{"compound": "Co", "space_group": "Fm-3m, #225", "system": "H-O interstitial pair, pair at 4.31 Å in a cell of 108 lattice sites, no bridging host atoms, 6 Co in the first shell of H, 6 in that of O", "method": "r²SCAN", "local magnetic moment on H [Bohr magnetons]": 0.02, "local magnetic moment on O [Bohr magnetons]": 0.17}